When As2 Ga2 In5 P5 in R3m (at 3 GPa) is calculated with r2SCAN meta-GGA, the lowest optical phonon frequency at Γ (imaginary shown as negative) is 30.17 cm-1.

We ran r2SCAN meta-GGA on Ga1 Sc3 Zn2 in P-3m1 (biaxial ε∥ = -0.8%, (0001) plane) and found that its strain perpendicular to the (0001) plane is 0.284 %.

We ran r2SCAN meta-GGA on Na1 O2 Rh1 in Fd-3m and found that its density is 6.120 g/cm^3, its ⟨dNN⟩ is 2.144 Å, its unit-cell edge length a is 8.817 Å and its ⟨dNN⟩ (Na site, 6-fold coordination) is 2.350 Å.

When Br2 Fr1 K1 in R-3m is calculated with HSE06 hybrid DFT, the lowest optical phonon frequency at Γ (imaginary shown as negative) is 48.58 cm-1.